First-principles data

Within PBE0-D3(BJ) on r2SCAN+rVV10 geometries, the reaction Hf-O + H2S → Hf-SH + H-O of one molecule with one Hf-O bond in a-HfSiO4 (one typical site: 2.07 Å bond, attacked Hf with 6 O neighbors, leaving O with 1 Si and 2 Hf neighbors, angles to the bond 100° and 141°) (remark: a learned potential made the glass) is found to have a theoretical Eg(Γ) before the molecule arrives of 6.57 eV and a theoretical zone-centre energy gap of the cell before the neighbouring molecule reacts of 5.70 eV.
the decomposition of surface-bound CH2C(O)CHC(CH)O to surface-bound CH2C(O)CHC(C)O and hydrogen adatom on Rh(100) was studied in r2SCAN+rVV10//rev-vdW-DF2 (remark: not checked against measurements), where its reaction energy with each species adsorbed separately equals -0.04 eV.
Within r2SCAN meta-GGA, an In atom (bonded to 6 O; 3.86 Å from the defect) at an O vacancy holding one H (charge -1; as H on metal; the missing O was bonded to 2 In and 2 Zn; nearest metals Zn at 1.8 Å, Zn at 1.9 Å, In at 2.4 Å, In at 3.1 Å and Zn at 3.5 Å) in amorphous In-Ga-Zn oxide (In:Ga:Zn = 2:1:3) (remark: not checked against measurements; a learned potential made the glass; the structure isn't a minimum in HSE06; it may ionize in a larger cell; metals trap two of the electrons, and in HSE06 such forms are almost never as stable as charge +1; without the cell's charged background, about 0.2 eV higher per unit of positive charge; with the core hole its sign may differ) is found to have an initial-state ΔBE(In 1s) vs. the In mean in the defect-free film of 0.05 eV and a change in the atom's initial-state In 1s binding energy on introducing the defect of 0.13 eV.
Rh_Si in Mo3Si(110) (Si-terminated, top-plane site) was studied in rev-vdW-DF2 (remark: this method missed its lab check on pure metals), where its Rh-for-Si substitution energy vs. solid rhodium and silicon equals 1.64 eV and its segregation energy relative to the equivalent site 3.2 Å below the surface (negative if this site is favored) equals 0.48 eV.
Within RPBE on r2SCAN geometries, one impact of a neutral 25 eV Ar atom on initially bare TiN(100), after 11.2 exchanges per nm² of N for 2 O (incident along the normal, aimed at a point 0.1 Å from the highest Ti atom, on a line that passes 0.10 Å from Ti at the top and 1.69 Å from O 0.4 Å above the top, slab at 0 K, at the moment of the greatest force on the projectile) (remark: not checked against measurements; one trajectory, not a mean) is found to have a system potential energy measured from that of the unperturbed target and the free projectile of 16.42 eV.
Reacted HCOOH (split into OH (on Si) and CHO (on N and Si)) on adsorbate-free β-Si3N4(0001) (0.67 nm⁻² coverage) was studied in r2SCAN on r2SCAN+rVV10 geometries (remark: the surface is metastable, as it has a lower form; other products may be lower), where its change in vacuum level on adsorption (after minus before) equals -0.15 eV.
Within r2SCAN molecular dynamics, the recoil ejection of W from the surface of (110) surface of tungsten, initially bare, with 4.7 fluorine atoms added per square nanometer (out-of-plane outward kick to W, recoil energy 11.67 eV, surface bonds 10 W-W and 1 W-F, 1.59 Å below the highest atom, 0.85 nm² cell, T 0 K, one MD run) is found to have a ΔE_pot(t = 157.01 fs) of 9.35 eV, a ΔE_pot(t = 199.51 fs) of 9.57 eV and a ΔE_pot(t = 245.27 fs) of 9.62 eV.
gaseous Al(SH) (name: (sulfanyl)aluminium) was studied in binary-encounter-Bethe (BEB) theory on G0W0 levels//ωB97X-D3(BJ) (remark: not checked against measurements), where its σ_ion (total, electron impact, 70 eV) equals 8.17 Å², its σ_ion (total, electron impact, 100 eV) equals 7.36 Å², its σ_ion (total, electron impact, 200 eV) equals 5.24 Å², its σ_ion (total, electron impact, 500 eV) equals 2.83 Å² and its σ_ion (total, electron impact, 1000 eV) equals 1.66 Å².
Within LAK on r2SCAN geometries, an O atom (bonded to 2 In and 2 Zn; to 2 In and 1 Zn without the defect; 2.61 Å from the defect) at interstitial H (charge -1; as H on metal; nearest metals Zn at 1.7 Å, Zn at 1.9 Å, In at 2.3 Å, Ga at 2.4 Å and Zn at 3.1 Å) in amorphous In-Ga-Zn-O (In:Ga:Zn = 5:1:3) (remark: such values missed their lab check; a learned potential made the glass; usually not the lowest form at this charge) is found to have a C_Q (e²qQ/h) of ¹⁷O of 3.62 MHz.
Within DFT-LDA, cation-deficient wurtzite ZnO with 6.25% of cation sites vacant to compensate Y on 12.5% of cation sites (cell relaxed to zero stress, single Zn39Y6O48 SQS, all units switched together via the layered hexagonal phase) (remark: includes an atom's hop to another site) is found to have a half the switched polarization along c of 90.4 μC/cm2.
Within r2SCAN ΔSCF on r2SCAN+rVV10 geometries, a Cl atom (bonded to Ta; Cl-Ta 2.25 Å) of intact adsorbed TaCl5 on hydrogen-passivated Si(100)-2×1 surface with a single H on every dimer atom (0.85 nm⁻² coverage) (remark: not checked against measurements) is found to have a core-level Cl 2p3/2 binding-energy shift relative to Cl bonded to Ta in gaseous TaCl5, a mean over 5 such atoms of -1.39 eV, an initial-state term of the Cl 2p3/2 core-level binding-energy shift relative to Cl with an Ta neighbour in gaseous TaCl5, averaged over 5 such atoms of -0.03 eV and a final-state (screening) contribution to the Cl 2p3/2 binding-energy shift relative to Cl bonded to Ta in gaseous TaCl5, averaged over 5 such atoms of -1.36 eV.
an α-In2Se3-type monolayer of AlGaTe3 (Te-Al-Te-Ga-Te from the bottom) (reversed form, fourfold metal above, in the cell of the polar form with fourfold metal below) was studied in PBEsol with spin-orbit coupling (remark: not checked against measurements; the polar form is unstable), where its theoretical band gap equals 0.61 eV.
Within r2SCAN with HSE06 band edges, Ru replacing Zn in sphalerite (zinc sulphide) (best-case growth conditions for incorporation, μ_Ru = 0 eV and μ_Zn = -0.91 eV with the elemental standard states as zero) (remark: not checked against measurements) is found to have an E_f(q = +2, EF = E_VBM) of 0.34 eV, an E_f(q = +1, EF = E_VBM) of 1.02 eV, an E_f(q = 0, EF = E_VBM) of 2.49 eV, an E_f(q = -1, EF = E_VBM) of 4.69 eV, an E_f(q = -2, EF = E_VBM) of 8.56 eV and a formation energy for EF in the middle of the band gap of 2.49 eV.
Zr on La's site next to interstitial O in hexagonal La2O3 (P-3m1) (charge +2, spin 1/2, about C1 symmetry) was studied in DD-PBE0 on HSE06 geometries, where its spin population summed over all La atoms equals -0.01 electrons, its spin population summed over all O atoms equals 1.02 electrons and its spin population summed over all Zr atoms equals -0.01 electrons.
Within DFT (PBEsol), the Σ3 (111) symmetric tilt grain boundary about the [1-10] axis in CsCl-type RuAl, with W substituting for Al (solute coverage 1.62 atoms/nm²) (remark: not checked against measurements; the solute's site lies off the boundary plane) is found to have an E_seg (best site, relative to the matching site in bulk RuAl, negative if bound) of 0.61 eV.
Tc replacing Ti in tetragonal STO (M_tot = 2 μ_B at q = +1, M_tot = 3 μ_B at q = 0) was studied in HSE06 hybrid DFT (remark: depends on the cell's size; may include a distortion of the host itself), where its charge-state transition level (+/0) referenced to the VBM equals 1.64 eV and its donor ionization energy (+/0) equals 1.72 eV.
The etch step H2O2(g) → H2O (near the surface, with no covalent bond to it) + O (on a further Ge and its neighbour Si), with the surface's Ge-Si parted (the first reaction of H2O2 near the Si-Si back bond of (*GeH)(*Si)2SiH) on Si0.5Ge0.5(100)-(2×1):H (one H per dimer atom) (near the site: one Si that starts bonded to Si at 2.35, Ge at 2.38, Ge at 2.40 and Ge at 2.41 Å, 1.22 nm² cell) was studied in rev-vdW-DF2//r2SCAN+rVV10 (remark: r2SCAN+rVV10 missed its lab check on barriers; a structure isn't fully relaxed; another bond may react more easily; one random arrangement of the alloy), where its forward barrier from the adsorbed state equals 0.43 eV, its relative TS energy (separated reactants = 0) equals 0.14 eV, its reverse barrier equals 2.50 eV and its effective activation energy Ea,eff (greatest rise from any state to any later state) equals 0.43 eV.
Within r2SCAN with HSE06 band edges, Be replacing Ga in ordered Ga0.75Al0.25P (P-43m) (ordered phase of the alloy, optimal growth conditions for incorporation, chemical potentials of -0.23 eV (Be) and -0.56 eV (Ga) relative to their elemental references) (remark: not checked against measurements) is found to have an E_f(q = -1, EF = E_VBM) of 1.13 eV and a formation energy for EF in the middle of the band gap of -0.02 eV.
an O2 molecule at an interstitial site in amorphous InGaZnO with an In:Ga:Zn ratio of 1:1:2 (averaged over sites lining the voids) was studied in r2SCAN meta-GGA (remark: a learned potential made the glass; not checked against measurements; it may sooner change its charge at most sites; a lower hop is often missed; one hop doesn't show how mobile it is; the sites that gave a value needn't be typical), where its lowest Em (single O2 hop, q = 0) equals 1.66 eV.
Within HSE06 on r2SCAN geometries, an O atom (bonded to 2 In, 1 Ga and 1 Zn at 1.93 to 2.19 Å) in amorphous In-Ga-Zn-O (In:Ga:Zn = 2:3:1) (defect-free quenched configuration #3) (remark: such values missed their lab check; a learned potential made the glass) is found to have a C_Q (e²qQ/h) of ¹⁷O of -2.60 MHz.
Ru(acac)2(CO)2 adsorbed on Ru/Si-terminated CsCl-type RuSi(110) (acac: acetylacetonate) was studied in detailed balance with unit sticking on r2SCAN+rVV10//rev-vdW-DF2 (remark: the same calculation in rev-vdW-DF2 missed its lab check on binding energies), where its log10 of the rate constant for desorption in s⁻¹ at 300 °C equals 11.1 and its log10 of the rate constant for desorption in s⁻¹ at 400 °C equals 12.6.
Within LAK ΔSCF on r2SCAN geometries, a Ga atom (neighbours O at 1.80, 1.83 and 1.85 Å; H at 1.71 Å; nearest metal Ga at 3.04 Å; 1.71 Å from the defect) at an O vacancy holding two H (charge +2; as one H on metal and a hydroxyl; the missing O was bonded to 3 Ga; nearest metals Ga at 1.9 Å, Ga at 1.9 Å, Ga at 3.1 Å, Ga at 3.8 Å and Ga at 3.9 Å) in indium gallium oxide (amorphous, 1 In per 5 Ga) (remark: not checked against measurements; a learned potential made the glass; without the cell's charged background, about 0.2 eV higher per unit of positive charge) is found to have a ΔBE(Ga 2p) relative to the Ga mean in the defect-free film of 0.40 eV.
Within DFT-LDA, polar orthorhombic (Pca21) HfO2 with Lu on 6.25% of the cation sites and compensating vacancies on 1.56% of the O sites ((001) film at +2% biaxial strain, one quasi-random Hf30Lu2O63 cell) (remark: not checked against measurements) is found to have a theoretical band gap (counting any defect levels) of 3.39 eV.
Within r2SCAN + one-dimensional multiphonon theory with HSE06 coupling, Fe on Ti's site in anatase TiO2 (I41/amd) (net spin 5 μB at charge -1 and 4 μB at charge -2) (remark: one charge would lose its carrier to a band; depends on the cell's size; such values missed their lab check badly, and real capture can be far faster) is found to have a σn(T = 300 K) for direct multiphonon capture of an electron at a defect of charge -1 of 1.4e-18 cm².